aqueous reaction of H₃PO₄ with TaO(OH)₂-NHTaO(OH)₂ (a model cluster for the oxidised surface of tantalum nitride) that breaks the Ta–N bond, pathway with the entering group first bound to the metal, at 1 M etchant with 3 more explicit waters by B3LYP-D4/C-PCM (remark: this method missed its lab check; the metal has fewer neighbors than in many solids, so may react far more easily than its film; the metal may hold too few waters; ωB97M-V's barriers on metals are below measured ones; forms with a further bridge, which can be much lower, were left out) -> free-energy increase ΔG at 25 °C between the two states identified by ωB97M-V as setting the barrier 43.3 kJ/mol
α-Ge, iron at an interstitial site (Feᵢ), Δμi = 0 for all elements, relative to the elemental phases by rev-vdW-DF2 with HSE06 band edges (remark: an unsure finite-size correction; a lower state may be missing; not checked against measurements) -> energy of defect formation with the Fermi level at the gap centre 2.49 eV, lowest-formation-energy charge state at midgap 0.00 e
SiHFBr⁺ formation from gaseous SiHFBrI⁺ by neutral loss of I by ωB97M-V//ωB97X-D3(BJ) (remark: not checked against measurements) -> fragmentation energy at 0 K 1.14 eV
low-density amorphous structure of InGaZnO₄ at 4.75 grams per cubic centimetre, O atom (neighbours Ga at 1.82 Å (which has 4 O), Zn at 1.86 Å (3 O), Zn at 1.88 Å (3 O); 3.32 Å from the defect) at an O vacancy (charge 0; the missing O was bonded to 1 In, 1 Ga and 1 Zn; nearest metals In at 1.7 Å, Ga at 1.7 Å, Zn at 2.4 Å, Ga at 3.0 Å and Zn at 3.7 Å) by r²SCAN (remark: not checked against measurements; a learned potential made the glass; with the core hole its sign may differ) -> initial-state O 1s binding energy relative to the average for oxygen in the defect-free film 0.10 eV, O 1s binding energy shift in the initial-state approximation, relative to the same atom without the defect 0.28 eV
zinc-blende Si₀.₅Ge₀.₅, defect pair of a silicon-site vacancy and hydrogen at an interstitial site (V_Si–Hᵢ), an ordered alloy, charge +1, C3v symmetry, local vibrational mode: the highest of 2, mainly a stretch of Ge-H by PBEsol at r2SCAN's lattice (remark: the cell may be too small) -> harmonic mode frequency ω (64-site supercell, Brillouin zone sampled at one point) 1899 cm-1
organosilicate glass (SiCOH) with one methyl group to each Si (modelled as Si22C22O33H66), one Xe atom, at one cell's lowest site, centred 2.68 Å from the nearest atom of the undisturbed glass, closest contact Xe to H 3.07 Å, at rest by r2SCAN+rVV10 (remark: the glass is a bond-switching model) -> highest harmonic eigenfrequency of the guest with the glass immobilised 50 cm-1, rigid-host harmonic frequency ω of guest mode 2 (in descending order of frequency) 40 cm-1, harmonic wavenumber ν̃ of the 3rd highest guest mode in a rigid glass matrix 30 cm-1
cubic Y₂O₃ in Ia3̄, No. 206, oxygen-site vacancy (VO), N↑ − N↓ equivalent to 0 μB at q = 0 and 1 μB at q = -1 by HISS (remark: such values missed their lab check) -> relaxation energy in charge state 0, from the equilibrium geometry of charge state -1 0.86 eV, SHR in charge state 0, from the geometry of charge state -1 21, ħΩ (charge 0, 0/-1 configuration coordinate) 34 meV, relaxation energy in charge state -1, from the equilibrium geometry of charge state 0 0.76 eV, SHR in charge state -1, from the geometry of charge state 0 18, ħΩ (charge -1, 0/-1 configuration coordinate) 32 meV
silanol-terminated SiO₂(101) in the α-cristobalite structure, αOH = 4.9 OH/nm² (single silanols only), reaction O-SiH3* + N2H4 → O-SiH2(NHNH2)* + H2 (co-reactant's ligand exchange; following O-H* + SiH3(NiPr2) → O-SiH3* + HNiPr2; the grafted Si is bonded to one O of the surface), 1.63 nm² supercell by RPBE//r2SCAN+rVV10 (remark: not checked against measurements) -> adsorption energy before reaction (negative if bound) -0.45 eV, E_rxn (separated products vs. separated reactants) -0.51 eV, energy change from the separated reactants to the separated products, at the energetically preferred site found -0.64 eV, reaction energy to the adsorbed product state, referenced to the separated reactants, before desorption -0.50 eV, desorption energy E_des (gaseous product) -0.01 eV